DFT results

- one P atom on free-standing monolayer h-BN with a single N vacancy, the relaxed defect's two sides differ, and one is called the upper: r²SCAN+rVV10 (remark: r2SCAN+rVV10 missed the one such barrier measured; only between two bound sites, not for getting free; leaving the opening costs more) barrier to pass through the sheet from where it lands (from above) 2.30 eV, barrier to pass through the sheet from where it lands (from below) 2.30 eV
- single Re atom on free-standing graphene with a C monovacancy: HSE06+rVV10 on r²SCAN+rVV10 geometries (remark: not checked against measurements; assumes that the spin changes freely; leaving the opening costs more) activation energy for penetration of the sheet from the site where it lands 3.76 eV
- single Mg atom on free-standing graphene with a C monovacancy whose 3 edge atoms are substituted by N: rev-vdW-DF2 on r²SCAN+rVV10 geometries (remark: not checked against measurements; leaving the opening costs more) activation energy for penetration of the sheet from the site where it lands 2.11 eV
- isolated tin atom on a free-standing hexagonal BN monolayer with a divacancy: RPBE on r²SCAN+rVV10 geometries (remark: not checked against measurements; leaving the opening costs more) activation energy for penetration of the sheet from the site where it lands 1.60 eV
- one Ga atom on free-standing monolayer GaS with one S vacancy in the upper face: HSE06+rVV10 on r²SCAN+rVV10 geometries (remark: not checked against measurements) Ea for penetration of the sheet from above, from the landing site 2.53 eV, out-of-plane diffusion barrier across the sheet from the bottom side, from the landing site 2.29 eV, penetration barrier through the sheet from the most stable site 2.67 eV
- one Mo atom on free-standing graphene with a four-atom vacancy (one C plus its three nearest neighbours removed) whose 6 rim atoms each carry one H: rev-vdW-DF2 on r²SCAN+rVV10 geometries (remark: not checked against measurements; may not be converged; leaving the opening costs more) activation energy for penetration of the sheet from the site where it lands 0.31 eV
- single K atom on freestanding 1T-PtS2 monolayer with two S vacancies at nearest sites on opposite faces: rev-vdW-DF2 on r²SCAN+rVV10 geometries (remark: not checked against measurements; the empty opening is metastable) activation energy for penetration of the sheet from the site where it lands 3.70 eV
- Li adatom on a free-standing 1H-MoSe2 monolayer with a V_Se2 column vacancy (top and bottom Se of the same column missing): RPBE on r²SCAN+rVV10 geometries (remark: not checked against measurements) activation energy for penetration of the sheet from the site where it lands 3.92 eV
- single In atom on freestanding 1T-PtS2 monolayer with two S vacancies at nearest sites on opposite faces: HSE06+rVV10 on r²SCAN+rVV10 geometries (remark: not checked against measurements; the empty opening is metastable) activation energy for penetration of the sheet from the site where it lands 1.38 eV
- one Sc atom on substrate-free monolayer 1H-MoSe2 with a Mo-centred vacancy complex that includes all six Se neighbours, three from each face: r²SCAN+rVV10 (remark: not checked against measurements; may not be converged; the empty opening is metastable; assumes that the spin changes freely; leaving the opening costs more) activation energy for penetration of the sheet from the site where it lands 0.27 eV
- single F atom on a pristine freestanding 1H-WS2 monolayer: rev-vdW-DF2 on r²SCAN+rVV10 geometries (remark: r2SCAN+rVV10 missed the one such barrier measured; the atom probably desorbs more easily than it passes; partly strain, at r2SCAN+rVV10's lattice constant) barrier to cross the sheet from the site where it first adsorbs 3.43 eV
- one Co atom on substrate-free monolayer 1H-WS2 with a W-centred vacancy including three of its first-shell S atoms (cut from the top face): RPBE on r²SCAN+rVV10 geometries (remark: not checked against measurements; leaving the opening costs more; this method shows no barrier at that structure) Ea for penetration of the sheet from above, from the landing site -0.02 eV, out-of-plane diffusion barrier across the sheet from the bottom side, from the landing site -0.05 eV
- one Sr atom on free-standing pristine monolayer GaS: RPBE on r²SCAN+rVV10 geometries (remark: not checked against measurements; a trap on the path costs more to leave) activation energy for penetration of the sheet from the site where it lands 3.54 eV
- one K atom on free-standing pristine monolayer 1H-WS2: RPBE on r²SCAN+rVV10 geometries (remark: not checked against measurements) activation energy for penetration of the sheet from the site where it lands 11.95 eV
- Ti adatom on a free-standing 1H-WSe2 monolayer with a V_Se2 column vacancy (top and bottom Se of the same column missing): RPBE on r²SCAN+rVV10 geometries (remark: not checked against measurements; leaving the opening costs more) activation energy for penetration of the sheet from the site where it lands 2.51 eV
- one Cs adatom on free-standing monolayer 1H-MoS2 with a 21.8° pentagon-heptagon tilt boundary containing Mo-Mo bonds: RPBE on r²SCAN+rVV10 geometries (remark: not checked against measurements) activation energy for penetration of the sheet from the site where it lands 8.86 eV